First-principles data

[CCSD(T)//PBE0-D3(BJ)] the gas-phase reaction SiH2(NEt2)2 + H2O → SiH2(NEt2)(OH) + HNEt2 (remark: not checked against measurements; the barrier from the reactants' complex may be much higher): single-step enthalpy barrier at 298 K from separated reactants = 63.6 kJ mol⁻¹
[ωB97M-V//PBE0-D3(BJ)] the gas-phase reaction Al(CH3)2Br → Al(CH2)Br + CH4 (remark: this method missed its lab check on main-group barriers): single-step activation enthalpy at 298 K = 341.5 kJ mol⁻¹
[CCSD(T)//PBE0-D3(BJ)] gas-phase reaction In(nPr)3 → InH(nPr)2 + propene (remark: not checked against measurements): single-step enthalpy barrier at 298 K = 141.8 kJ mol⁻¹
[r2SCAN-D4//ωB97X-D3(BJ)] the gas-phase abstraction Ru(CH3)Cp(CO)2 + H → Ru(CH2)Cp(CO)2 + H2 (remark: the same calculation in ωB97M-V missed its lab check on activation energies): enthalpy of the doublet transition state relative to the separated reactants at 298 K = -3.2 kJ mol⁻¹
[PBE0-D3(BJ)//ωB97X-D3(BJ)] gas-phase reaction MoH2Cp2 + Si(NH2)3 → MoHCp2 + SiH(NH2)3, second reactant: a molecular model of a K centre, which is a threefold Si with an unpaired electron; surface modeled: silicon nitride (remark: not checked against measurements): enthalpy of the doublet transition state relative to the separated reactants at 298 K = -44.5 kJ mol⁻¹
[CCSD(T)//PBE0-D3(BJ)] the gas-phase reaction TaBr5 + H2S → TaBr4(SH) + HBr (remark: not checked against measurements; the barrier from the reactants' complex may be much higher): single-step enthalpy barrier at 298 K from separated reactants = 25.1 kJ mol⁻¹
[CCSD(T)//ωB97X-D3(BJ)] gas-phase reaction between MoO2Cl2 and H2 yielding the addition product Mo(OH)2Cl2 (remark: not checked against measurements; its basis overbinds saddles with such heavy atoms, so the barrier is probably too low): ΔH‡ (298 K, singlet path, vs. separated reactants) = 206.4 kJ mol⁻¹
[r2SCAN-D4//ωB97X-D3(BJ)] Ga(C2H5)3 + N2H4 → Ga(NH2NH)(C2H5)2 + C2H6 (gas-phase protonolysis) (remark: the same calculation in ωB97M-V missed its lab check on activation energies): ΔH‡ (298 K, singlet path, vs. separated reactants) = 39.3 kJ mol⁻¹